transition-state theory on r2SCAN+rVV10 gives the reaction O-Co(C5H5)* + NH3 → O-Co(NH2)* + CpH (co-reactant's ligand exchange; following O-H* + CoCp2 → O-Co(C5H5)* + CpH; the grafted Co is bonded to one O and one OH of the surface) on α-cristobalite SiO2(101) terminated by 4.9 non-geminal single silanol groups per nm² (1.63 nm² cell) (remark: this method missed its lab check on barriers; a spin crossing wasn't calculated; the products lie above the transition state; the reference surface isn't in its lowest form) a log10 of the surface reaction rate constant in s⁻¹, starting from the adsorbed state, at 100 °C of -9.6, a log10 of the surface reaction rate constant in s⁻¹, starting from the adsorbed state, at 200 °C of -5.2, a log10 of the surface reaction rate constant in s⁻¹, starting from the adsorbed state, at 300 °C of -2.3 and a log10 of the surface reaction rate constant in s⁻¹, starting from the adsorbed state, at 400 °C of -0.3.